Calculated properties

hydroxylated (0001) surface of α-Al2O3 with a bridging OH density of 15.3 nm⁻², reaction O-H* + Zr(NEtMe)4 → O-Zr(NEtMe)3* + HNEtMe (first ligand exchange), 1.37 nm² cell / r2SCAN+rVV10 / net charge of the reacting H atom from Bader analysis of the transition state: 0.55 e / net charge of the reacting Zr atom from Bader analysis of the transition state: 2.44 e / net charge of the reacting N atom from Bader analysis of the transition state: -1.18 e
aminated monoclinic HfO2(001), with 3.8 bridging NH2 and 3.8 bridging OH per nm², reaction N-H* + Hf(NMe2)4 → N-Hf(NMe2)3* + HNMe2 (first ligand exchange), 1.06 nm² cell / r2SCAN+rVV10 / net charge of the reacting H atom from Bader analysis of the transition state: 0.47 e / net charge of the reacting Hf atom from Bader analysis of the transition state: 2.50 e
amorphous TiO2 with 4.1 OH/nm², reaction OH* + AcOH → OAc* + H2O (AcOH = acetic acid), 1.46 nm² cell / r2SCAN+rVV10 (remark: one patch of a glass that a learned potential made) / q_B(reacting H, TS) from Bader charge analysis: 0.65 e
methylated amorphous SiO2 with 2.8 Si-CH3/nm² and 1.4 OH/nm² (model of SiOCH), reaction [C4H9O3P]H* + MoCl5 → [C4H9O3P]MoCl4* + HCl at a full inhibitor layer of butylphosphonic acid (bound by BuPO3H2 + OH* → PC4H10O3* + H2O; 0.7 per nm²), 1.45 nm² cell / r2SCAN+rVV10 (remark: one patch of a glass that a learned potential made; the slab may have a lower form) / q_B(reacting H, TS) from Bader charge analysis: 0.49 e / q_B(reacting Mo, TS) from Bader charge analysis: 2.18 e / q_B(reacting Cl, TS) from Bader charge analysis: -0.56 e
a-Si3N4 surface bearing 4.3 NH2 groups and 4.3 NH groups per nm², reaction N-H* + Mo(NMe2)4 → N-Mo(NMe2)3* + HNMe2 (Mo(NMe2)4 = tetrakis(dimethylamido)molybdenum), 1.16 nm² cell / r2SCAN+rVV10 (remark: one patch of a glass that a learned potential made; the slab has a lower form) / q_B(reacting H, TS) from Bader charge analysis: 0.48 e / q_B(reacting Mo, TS) from Bader charge analysis: 1.88 e